1. tetragonal Bi$_{2}$O$_{2}$Sr$_{5}$ (P4/mmm): AMSET without the carriers' screening of phonons (r2SCAN's bands fitted to HSE06's, with spin-orbit coupling) relative contribution of polar optical phonons to electron scattering in the pure crystal at 900 K 98 %, n-type power factor anisotropy at 900 K (AMSET, best-axis peak over worst-axis value at the same doping) 4.6, AMSET power factor at 900 K and optimal electron doping along the most favourable axis 8.2 μW/(cm K²), electrical conductivity at an electron concentration of 10¹⁹ cm⁻³ and 900 K (AMSET) 32 S/cm, AMSET-calculated mobility at 900 K for an electron concentration of 10¹⁹ cm⁻³ 20 cm²/Vs
2. rhombohedral GaMg$_{2}$O$_{6}$Sb (R3): AMSET without the carriers' screening of phonons (r2SCAN's bands fitted to HSE06's, with spin-orbit coupling) relative contribution of polar optical phonons to electron scattering in the pure crystal at 900 K 97 %, n-type power factor anisotropy at 900 K (AMSET, best-axis peak over worst-axis value at the same doping) 1.2, AMSET power factor at 900 K and optimal electron doping along the most favourable axis 2.6 μW/(cm K²), electrical conductivity at an electron concentration of 10¹⁹ cm⁻³ and 900 K (AMSET) 17 S/cm, AMSET-calculated mobility at 900 K for an electron concentration of 10¹⁹ cm⁻³ 11 cm²/Vs
3. hexagonal BaCF$_{2}$O$_{3}$Zn (P6$_{3}$/m): AMSET without the carriers' screening of phonons (r2SCAN's bands fitted to HSE06's, with spin-orbit coupling) relative contribution of polar optical phonons to electron scattering in the pure crystal at 900 K 99 %, n-type power factor anisotropy at 900 K (AMSET, best-axis peak over worst-axis value at the same doping) 1.3, AMSET power factor at 900 K and optimal electron doping along the most favourable axis 1.4 μW/(cm K²), electrical conductivity at an electron concentration of 10¹⁹ cm⁻³ and 900 K (AMSET) 5 S/cm, AMSET-calculated mobility at 900 K for an electron concentration of 10¹⁹ cm⁻³ 3 cm²/Vs
4. CaLu2O4 (Pnma): AMSET without the carriers' screening of phonons (r2SCAN's bands fitted to HSE06's, with spin-orbit coupling) relative contribution of polar optical phonons to electron scattering in the pure crystal at 900 K 100 %, n-type power factor anisotropy at 900 K (AMSET, best-axis peak over worst-axis value at the same doping) 4.0, AMSET power factor at 900 K and optimal electron doping along the most favourable axis 3.0 μW/(cm K²), electrical conductivity at an electron concentration of 10¹⁹ cm⁻³ and 900 K (AMSET) 4 S/cm, AMSET-calculated mobility at 900 K for an electron concentration of 10¹⁹ cm⁻³ 2 cm²/Vs
5. monoclinic Cs$_{2}$Se$_{3}$Sn (C2/m): AMSET without the carriers' screening of phonons (r2SCAN's bands fitted to HSE06's, with spin-orbit coupling) relative contribution of polar optical phonons to electron scattering in the pure crystal at 900 K 98 %, n-type power factor anisotropy at 900 K (AMSET, best-axis peak over worst-axis value at the same doping) 7.4, AMSET power factor at 900 K and optimal electron doping along the most favourable axis 2.5 μW/(cm K²), electrical conductivity at an electron concentration of 10¹⁹ cm⁻³ and 900 K (AMSET) 1 S/cm, AMSET-calculated mobility at 900 K for an electron concentration of 10¹⁹ cm⁻³ 1 cm²/Vs
6. columbite-type magnesium niobate: AMSET without the carriers' screening of phonons (r2SCAN's bands fitted to HSE06's, with spin-orbit coupling) relative contribution of polar optical phonons to electron scattering in the pure crystal at 900 K 98 %, n-type power factor anisotropy at 900 K (AMSET, best-axis peak over worst-axis value at the same doping) 15.2, AMSET power factor at 900 K and optimal electron doping along the most favourable axis 1.3 μW/(cm K²), electrical conductivity at an electron concentration of 10¹⁹ cm⁻³ and 900 K (AMSET) 0.00 S/cm, AMSET-calculated mobility at 900 K for an electron concentration of 10¹⁹ cm⁻³ 0.0 cm²/Vs
7. triclinic Ga$_{4}$O$_{9}$Sr$_{3}$ (P$\bar{1}$): AMSET without the carriers' screening of phonons (r2SCAN's bands fitted to HSE06's, with spin-orbit coupling) relative contribution of polar optical phonons to electron scattering in the pure crystal at 900 K 100 %, n-type power factor anisotropy at 900 K (AMSET, best-axis peak over worst-axis value at the same doping) 1.2, AMSET power factor at 900 K and optimal electron doping along the most favourable axis 2.2 μW/(cm K²), electrical conductivity at an electron concentration of 10¹⁹ cm⁻³ and 900 K (AMSET) 10 S/cm, AMSET-calculated mobility at 900 K for an electron concentration of 10¹⁹ cm⁻³ 6 cm²/Vs
8. rhombohedral AuS$_{2}$Sc (R$\bar{3}$m): AMSET without the carriers' screening of phonons (r2SCAN's bands fitted to HSE06's, with spin-orbit coupling) relative contribution of polar optical phonons to electron scattering in the pure crystal at 900 K 93 %, n-type power factor anisotropy at 900 K (AMSET, best-axis peak over worst-axis value at the same doping) 1.8, AMSET power factor at 900 K and optimal electron doping along the most favourable axis 25.7 μW/(cm K²), electrical conductivity at an electron concentration of 10¹⁹ cm⁻³ and 900 K (AMSET) 11 S/cm, AMSET-calculated mobility at 900 K for an electron concentration of 10¹⁹ cm⁻³ 7 cm²/Vs